First-principles data

single Br atom inserted into amorphous Ti42Si8N50, average over simulation cells, zero-point energy not included
functional: r²SCAN
remark: not checked against measurements; the glass itself settled at a site, which makes this unsure; a most stable site has a host atom moved to another place, and a lower one may have been missed; a cell of the glass isn't fully settled; a site's energy may be too low, if the glass itself settled; a learned potential made the glass
ΔE_sol per atom from Br2(g) at the lowest-energy site: -1.30 eV